compound; case; method; remark; result
dissociation step *MoO2(CH3)I → *MoO2I + *CH3 on the (111) facet of Mo; -; rev-vdW-DF2; this method missed its lab check; ETS − EIS, with the adsorbed reactant as initial state 0.04 eV
dissociation step *OCCH2CO → *CH2CO + *CO on the (100) facet of Ir; -; optB88-vdW//rev-vdW-DF2; the same calculation in rev-vdW-DF2 missed its lab check; ETS − EIS, with the adsorbed reactant as initial state 0.50 eV
reaction AlH(CH3)2* → AlH(CH3)* + CH3* on Al-terminated θ-CuAl2(001) precovered with 3.8 (Cp) per nm²; 1.83 nm² cell; RPBE//rev-vdW-DF2; "the surface itself rearranges; an adsorbed state may be short-lived; the barrier may be far too high, as the path may not begin at the reactant's lowest pose; the saddle has no imaginary mode on a rigid slab; the layer rearranges into a higher form than its reference, and a lower one may exist; the search may have missed a lower arrangement of the layer"; "ETS − EIS, with the adsorbed reactant as initial state 2.01 eV; activation energy of the reverse reaction from the separately adsorbed products 0.52 eV"
C54-TiSi2(111) surface step Si2Cl6(a) → SiCl2SiCl3(a) + Cl(a) (Si-terminated, 8.8 CH3/nm² preadsorbed); 1.36 nm² cell; r²SCAN+rVV10//rev-vdW-DF2; "the same calculation in rev-vdW-DF2 missed its lab check on clean surfaces' barriers; the surface itself rearranges; may include a further rebuilding of the surface; the barrier may be too low, as DFT didn't follow the whole path"; "ETS − EIS, with the adsorbed reactant as initial state 1.70 eV; ETS − E(gas-phase reactant) 1.25 eV"
surface reaction Pt(cyclo[CH2CH2CHCHCH2CHCHCH])_ads → Pt_ads + cyclo[CH2CH2CHCHCH2CHCHCH]_ads on Pt(111); -; RPBE//rev-vdW-DF2; "the saddle has no imaginary mode on a rigid slab; the barrier may be too low, as DFT didn't follow the whole path; the barrier may be far too high, as the path may not begin at the reactant's lowest pose; DFT didn't follow the whole path"; ETS − EIS, with the adsorbed reactant as initial state 1.77 eV
the reaction cyclo[CCCH2CHCCHCHCH]* → cyclo[CCCHCHCCHCHCH]* + H* on Rh(100); -; rev-vdW-DF2; this method missed its lab check; ETS − EIS, with the adsorbed reactant as initial state 1.00 eV
CH2C(CH2)NH2(ads) → CH2C(CH2)NH(ads) + H(ads) on NiSi(010) (Ni/Si termination, b < a < c); -; rev-vdW-DF2; this method missed its lab check; ETS − EIS, with the adsorbed reactant as initial state 0.84 eV
reaction Ni(acac)2* → Ni(acac)* + acac* on Al/Ni-terminated NiAl(110) precovered with 1.2 acac per nm²; 1.64 nm² cell, acac: acetylacetonate; optB88-vdW//rev-vdW-DF2; "the same calculation in rev-vdW-DF2 missed its lab check on clean surfaces' barriers; the barrier may be far too high, as the path may not begin at the reactant's lowest pose; the path may rise further; only an estimate, as no saddle converged"; "ETS − EIS, with the adsorbed reactant as initial state 0.76 eV; ETS − E(gas-phase reactant) -1.66 eV"
the reaction CoCp(CO)2* → CoCp(CO)* + CO* on Si-terminated CoSi2(111) precovered with 5.4 CH3 per nm²; 1.49 nm² cell; r²SCAN+rVV10//rev-vdW-DF2; "the same calculation in rev-vdW-DF2 missed its lab check on clean surfaces' barriers; the surface itself rearranges"; "ETS − EIS, with the adsorbed reactant as initial state 0.22 eV; ETS − E(gas-phase reactant) -1.03 eV; TS energy shift, covered minus clean surface, gas-referenced -0.37 eV"
reaction H2* → 2 H* on Al-terminated RuAl(100) precovered with 7.4 CH3 per nm²; 1.07 nm² cell; RPBE//rev-vdW-DF2; a stray imaginary mode, so a lower structure may lie near; ETS − EIS, with the adsorbed reactant as initial state 1.25 eV
HCOOH* → HCOO* + H*, Ru(0001), 1.9 chd nm⁻² precoverage; 1.59 nm² cell, chd: 1,3-cyclohexadiene; optB88-vdW//rev-vdW-DF2; the same calculation in rev-vdW-DF2 missed its lab check on clean surfaces' barriers; "ETS − EIS, with the adsorbed reactant as initial state 0.20 eV; activation energy of the reverse reaction from the separately adsorbed products 1.26 eV"
rearrangement of Hf(NH)Cl2* into Hf(HCl)NCl* on the Hf/N termination of HfN(100); -; optB88-vdW//rev-vdW-DF2; the same calculation in rev-vdW-DF2 missed its lab check; ETS − EIS, with the adsorbed reactant as initial state 3.11 eV
reaction AlBrI2* → AlI2* + Br* on Al-terminated D023-ZrAl3(110); -; RPBE//rev-vdW-DF2; -; "ETS − EIS, with the adsorbed reactant as initial state 0.02 eV; ETS − E(gas-phase reactant) -1.54 eV"
reaction AlCpI2* → AlI2* + (Cp)* on Al/Cu-terminated η2-CuAl(001) (axes b < c < a); -; r²SCAN+rVV10//rev-vdW-DF2; "the same calculation in rev-vdW-DF2 missed its lab check; an adsorbate's ring lies on the surface, and has nearly left its metal"; ETS − EIS, with the adsorbed reactant as initial state 0.90 eV
reaction H2* → 2 H* on Si-terminated tetragonal WSi2(112) precovered with 4.8 CH per nm²; 1.24 nm² cell; optB88-vdW//rev-vdW-DF2; "the same calculation in rev-vdW-DF2 missed its lab check on clean surfaces' barriers; the surface itself rearranges"; "ETS − EIS, with the adsorbed reactant as initial state 0.69 eV; activation energy of the reverse reaction from the separately adsorbed products 2.00 eV; ETS − E(gas-phase reactant) 0.59 eV"